Q: What does r2SCAN+rVV10 give for a surface Ir atom (bonded to 9 Ir, and to O of the adsorbate; 0.1 Å above the adsorbate-free surface's top heavy atom; one of 2 alike) beside the adsorbed product of the step H2O → OH* + H* (H2O dissociates at a bond to H) on pristine iridium (111) substrate (coverage 0.98 per nm²) (remark: the product may have lower forms)?
A: The min. Ir-Ir bond distance is 2.68 angstrom, the longest Ir–Ir bond length is 2.78 angstrom and the interatomic distance of the Ir-O bond (substrate to adsorbate) is 2.14 angstrom.